Nb substituting for Hf in HfTi5N5 in C2/m (1 in 4) was studied in GAM, where its density of states within about 0.4 eV of the Fermi level equals 0.486 states/eV per atom. A neutral Bi vacancy (11-fold site) in Ba4Bi2O in P21/m (28-atom cell, from the pure elements) was studied in r²SCAN+D3(BJ), where its formation energy equals 3.7 eV. Within rVV10, ZrTaSnSe6 in Cm is found to have a formation energy of -0.8 eV/atom. In experiments on Cd4SiSe6 (Cc), the band gap is 1.95 eV (monoclinic). Within r²SCAN+D4, Cd4SiSe6 in #9 is found to have a computed widest gap near the Fermi level of 1.325 eV and a computed gap between filled and empty levels of 1.325 eV. Within MS2, BaSrMgS2I2 in I4mm is found to have a volume of 31 Å³/atom. Within optB86b-vdW, CoPt3Ni2(100) in #12 (12.9 Å slab) is found to have a work function of 5.5 eV. Within MS0, PdAu4Ag4(110) in #139 (12.2 Å slab) is found to have a work function of 4.6 eV. Within hybrid DFT (HSE06), LaNiCuSi2(100) in #119 (8.2 Å slab) (remark: doubtful: it includes the strain energy of another functional's geometry) is found to have a surface energy of 1.6 J/m2. TaPdZn2 in P4/mmm was studied in optB86b-vdW, where its computed band gap equals 0.0 eV. A neutral interstitial O atom in In2GaN3 in #9 (36-atom supercell, elemental reference states) was studied in vdW-DF2 (remark: doubtful: it includes the strain energy of another functional's geometry), where its formation energy equals 1.6 eV. Within DFT (LDA), a two-dimensional crystal of InGeS3 in #162 (4L) is found to have an electron affinity of 5.1 eV. Within DFT-PBEsol, the (010) surface of Cd2ZnTe3 in Cc (6.7 Å film) is found to have an electron affinity of 3.7 eV.